Calculated properties

compound	symmetry	case	method	remark	result
weberite-type Y₃TaO₇	C222₁	Fe_{Ta}	r2SCAN with HSE06 band edges	further charges may be stable	configuration-coordinate crossing-point barrier for electron capture by the -1 charge state 0.37 eV
SrZrF₆	Cmme	Nb_{Zr}	r2SCAN with HSE06 band edges	-	classical barrier ΔEb for non-radiative hole capture in the 0 charge state 3.29 eV